Calculated properties

crystal, symmetry, case, theory, remark, result
ZnLi6Cl8, "Fm-3m, #225", -, LDA, -, ΔEf -1.88 eV per atom
HfLi8O6, "R-3, #148", +2% biaxial strain in the (0001) plane, PBE, -, (0001) out-of-plane strain -1.162 %
ordered Cd0.5Zn0.5O, "P4/mmm, #123", -, RPBE, doubtful, DOS near EF (about ±0.2 eV) 0.030 states/eV per atom
Cd3SeTe2, "P3m1, #156", -, HSE06@PBE, -, computed band gap Eg 1.07 eV
Ta2SrNa2Te7, "I4/mmm, #139", -, PBEsol, -, volume per atom 34.2 Å³ per atom
PbTiBa2O6, "Fm-3m, #225", -, PBEsol, without LO-TO splitting, highest Γ-point phonon frequency 721 cm^-1
FeBi2LuO6, "R3, #146", -, PET-OMat-S (machine-learned potential), -, shear modulus (VRH average) 42.52 GPa; polycrystalline Young's modulus (Hill) 111.2 GPa; C11 185.0 GPa; C12 102.7 GPa; C13 48.92 GPa; C33 129.5 GPa
ordered Sn0.5Ge0.5Te, -, 2D sheet, PBEsol, without LO-TO splitting, highest Γ-point phonon frequency 184 cm^-1
ordered ScAl0.5Ga0.5O3, "Cm, #8", +1.2% biaxial strain in the (010) plane, optB88-vdW, -, conduction-band effective mass 0.55 m₀
AlScO3, "R32, #155", -0.75% biaxial strain in the (10-10) plane, LDA, -, total energy per atom referenced to zero strain 1.305 meV/atom; half-trace of the in-plane stress tensor (compression negative) -2.884 GPa
Ag6TeSe5, "P3m1, #156", -3% biaxial strain in the (0001) plane, PBE, -, volume per atom 25.9 Å³ per atom
Si3Ge5, Pmm2, -1.5% biaxial strain in the (100) plane, r²SCAN, -, lowest optical phonon frequency at Γ (imaginary shown as negative) 91.77 cm^-1
InAgCs2Br3Cl3, "Cmcm, #63", -, r²SCAN, -, ΔEf -1.56 eV per atom
Hf2NbC2N, "P3m1, #156", -, LDA, -, DOS near EF (about ±0.2 eV) 0.267 states/eV per atom
SrWO2Se, P4/mmm, -, PET-OMat-S (machine-learned potential), -, shear modulus (VRH average) 39.61 GPa; polycrystalline Young's modulus (Hill) 105.4 GPa; C11 249.1 GPa; C12 111.4 GPa; C13 37.79 GPa; C33 133.3 GPa
L12 Pb3La, "Pm-3m, #221", -, RPBE, -, DOS near EF (about ±0.2 eV) 0.708 states/eV per atom